We ran DFT (PBE) on CrHSeS (I41md) and found that its largest atomic magnetic moment is 2.76 μB, its saturation magnetization is 0.49 T and its ferromagnetic stabilization energy relative to the lowest competing magnetic order is 20 meV per magnetic atom.